Simulation summary

Cu2SrAg4O8 [I4/mmm, No. 139] by r²SCAN -> calculated density 5.53 g/cc, E_hull (compound itself excluded from the hull) 107 meV atom⁻¹, cohesive energy Ec 3.60 eV per atom, DOS(EF) 0.44 per eV per atom
TaO2 [I4/mcm], no spin by PBE -> calculated density 11.58 g/cc, cohesive energy Ec 6.94 eV per atom, DOS(EF) 0.14 per eV per atom [measured: TaO2 (phase not stated): density 10 g/cm³ (tetragonal)]